DFT results

According to LAK on r2SCAN geometries, an O atom (bonded to 3 In; 3.11 Å from the defect) at an O vacancy holding one H (charge -1; as H on metal; the missing O was bonded to 1 In and 2 Ga; nearest metals In at 1.7 Å, Ga at 1.9 Å, Ga at 2.4 Å, In at 3.2 Å and Ga at 3.4 Å) in amorphous In-Ga oxide (In:Ga = 2:1) (remark: such values missed their lab check; a learned potential made the glass; it may ionize in a larger cell; metals trap two of the electrons, and in HSE06 such forms are almost never as stable as charge +1) has a ¹⁷O C_Q of 4.08 MHz.
At the HSE06 on r2SCAN geometries level, an O atom (bonded to 3 In and 1 Zn; 3.26 Å from the defect) at an O vacancy holding one H (charge +1; as H on metal; the missing O was bonded to 3 In; nearest metals In at 2.0 Å, In at 2.3 Å, In at 3.4 Å, In at 3.6 Å and In at 3.8 Å) in In-Zn-O in the amorphous phase (In:Zn at. ratio 2:1) (remark: such values missed their lab check; a learned potential made the glass) shows a ¹⁷O C_Q of 2.25 MHz.
At the LAK on r2SCAN geometries level, an O atom (bonded to 3 In and 1 Ga; 3.71 Å from the defect) at interstitial H (charge +1; as a hydroxyl; nearest metals Ga at 2.3 Å, Zn at 2.5 Å, In at 2.6 Å, Ga at 3.0 Å and In at 3.2 Å) in amorphous In-Ga-Zn oxide (In:Ga:Zn = 2:3:1) (remark: such values missed their lab check; a learned potential made the glass; the sign means little, as η is near 1) shows a ¹⁷O C_Q of 1.81 MHz.
According to DFT-r2SCAN, an O atom (bonded to 1 In and 2 Ga; 3.88 Å from the defect) at interstitial H (charge +1; as a hydroxyl; nearest metals Ga at 2.4 Å, Ga at 2.5 Å, In at 2.5 Å, Ga at 2.7 Å and Ga at 3.3 Å) in In-Ga-O in the amorphous phase (In:Ga at. ratio 1:5) (remark: such values missed their lab check; a learned potential made the glass) has a ¹⁷O C_Q of 4.29 MHz and an EFG asymmetry parameter η of 0.75.
According to DFT-r2SCAN, an O atom (bonded to 1 In and 2 Ga; 3.18 Å from the defect) at interstitial H (charge -1; as H on metal; nearest metals In at 1.8 Å, Ga at 1.9 Å, Ga at 2.6 Å, In at 2.7 Å and Ga at 3.2 Å) in In-Ga-O in the amorphous phase (In:Ga at. ratio 1:2) (remark: such values missed their lab check; a learned potential made the glass; usually not the lowest form at this charge) has a ¹⁷O C_Q of 4.78 MHz and an EFG asymmetry parameter η of 0.40.
According to HSE06 on r2SCAN geometries, an O atom (bonded to 3 Ga; 3.92 Å from the defect) at interstitial H (charge +1; as a hydroxyl; nearest metals Ga at 2.3 Å, Ga at 2.3 Å, Ga at 2.5 Å, Ga at 3.3 Å and Ga at 3.3 Å) in amorphous Ga-Zn oxide (Ga:Zn = 5:1) (remark: such values missed their lab check; a learned potential made the glass) has a ¹⁷O C_Q of 4.68 MHz.
According to HSE06 on r2SCAN geometries, an O atom (bonded to 1 In, 1 Ga and 1 Zn; 3.96 Å from the defect) at interstitial H (charge +1; as a hydroxyl; nearest metals Zn at 2.3 Å, Ga at 2.4 Å, In at 2.6 Å, Ga at 3.0 Å and In at 3.0 Å) in amorphous In-Ga-Zn-O (In:Ga:Zn = 3:2:1) (remark: such values missed their lab check; a learned potential made the glass; the sign means little, as η is near 1) has a ¹⁷O C_Q of -4.07 MHz.
At the HSE06 on r2SCAN geometries level, an O atom (bonded to 1 In and 3 Zn; 3.64 Å from the defect) at interstitial H (charge -1; as H on metal; nearest metals Zn at 1.8 Å, In at 2.0 Å, In at 2.1 Å, Zn at 2.9 Å and Zn at 2.9 Å) in amorphous In-Zn oxide (In:Zn = 1:2) (remark: such values missed their lab check; a learned potential made the glass; usually not the lowest form at this charge; includes a lasting rearrangement of the glass; the sign means little, as η is near 1) shows a ¹⁷O C_Q of 2.27 MHz.
At the LAK on r2SCAN geometries level, an O atom (bonded to 4 Zn; 3.14 Å from the defect) at an O vacancy holding one H (charge -1; as H on metal; the missing O was bonded to 1 In and 3 Zn; nearest metals Zn at 1.9 Å, Zn at 2.0 Å, Zn at 2.1 Å, In at 2.2 Å and Zn at 3.1 Å) in In-Zn-O in the amorphous phase (In:Zn at. ratio 1:3) (remark: such values missed their lab check; a learned potential made the glass; it may ionize in a larger cell; metals trap two of the electrons, and in HSE06 such forms are almost never as stable as charge +1) shows a ¹⁷O C_Q of -2.42 MHz.
At the DFT-r2SCAN level, an O atom (bonded to 2 Ga and 1 Zn; to 2 Ga and 2 Zn without the defect; 2.72 Å from the defect) at an O vacancy (charge 0; the missing O was bonded to 4 Zn; nearest metals Zn at 1.8 Å, Zn at 1.8 Å, Zn at 1.9 Å, Zn at 3.0 Å and Ga at 3.3 Å) in amorphous Ga-Zn oxide (Ga:Zn = 1:1) (remark: such values missed their lab check; a learned potential made the glass) shows a ¹⁷O C_Q of -3.41 MHz and an EFG asymmetry parameter η of 0.67.
At the r2SCAN with semicore states level, an O atom (bonded to 2 Ga and 1 Zn at 1.85 to 2.02 Å) in Ga-Zn-O in the amorphous phase (Ga:Zn at. ratio 1:2) (defect-free quenched configuration #6) (remark: such values missed their lab check; a learned potential made the glass) shows a ¹⁷O C_Q of 5.10 MHz.
At the DFT-r2SCAN level, an O atom (bonded to 1 In and 2 Ga; 3.58 Å from the defect) at an O vacancy holding two H (charge +2; as one H on metal and a hydroxyl; the missing O was bonded to 1 In, 1 Ga and 2 Zn; nearest metals Zn at 1.9 Å, Zn at 2.0 Å, Ga at 2.2 Å, In at 2.4 Å and Ga at 3.5 Å) in amorphous In-Ga-Zn-O (In:Ga:Zn = 1:4:1) (remark: such values missed their lab check; a learned potential made the glass; the structure isn't a minimum in HSE06) shows a ¹⁷O C_Q of 5.18 MHz and an EFG asymmetry parameter η of 0.15.